MFM capacitor at V = 0 (film: Pca21 Hf0.5Zr0.5O2 (001), both electrodes: W (110)), 8 cation planes thick, ordered alloy, bcc W strained to fit the film, abrupt single-domain model, polarization counted from cubic fluorite, with 1/2 O removed and 1/2 F added for each outermost cation at its top interface, polarized toward the top interface | LDA on r2SCAN+rVV10 geometries (remark: not checked against measurements) | change in electron barrier height at the top interface relative to the stoichiometric interface: -0.15 eV
MFM capacitor at V = 0 (film: Pca21 Hf0.5Zr0.5O2 (111), both electrodes: Ru (0001)), 6 cation planes thick, ordered alloy, hcp Ru strained to fit the film, abrupt single-domain model, polarization counted from cubic fluorite, with Si in place of all the outermost cations at its top interface, polarized toward the top interface | r2SCAN+rVV10 (remark: not checked against measurements; the film became distorted at an interface) | change in electron barrier height at the top interface relative to the stoichiometric interface: 0.30 eV
MFM capacitor at V = 0 (film: Pca21 Hf0.5Zr0.5O2 (001), both electrodes: Mo (110)), monodomain layer 8 cation planes thick, ordered cation sublattice, abrupt junctions, bcc Mo strained to be commensurate with the layer, P measured from cubic fluorite, F-rich upper interface (1/2 extra per outermost cation), polarized toward it | TASK on r2SCAN+rVV10 geometries (remark: not checked against measurements) | change in electron barrier height at the top interface relative to the stoichiometric interface: 0.38 eV
a shorted capacitor of wurtzite Al0.67Sc0.33N (0001) between Al(111) electrodes, 8 cation planes thick, ordered alloy with zigzag chains of the rarer cation, fcc Al strained to fit the film, abrupt single-domain model, with 1/3 O added for each outermost cation at its top interface, polarized away from the top interface | PBEsol on r2SCAN+rVV10 geometries (remark: not checked against measurements; an electrode reconstructed; an electrode reconstructed in the reference capacitor) | change in electron barrier height at the top interface relative to the stoichiometric interface: 0.80 eV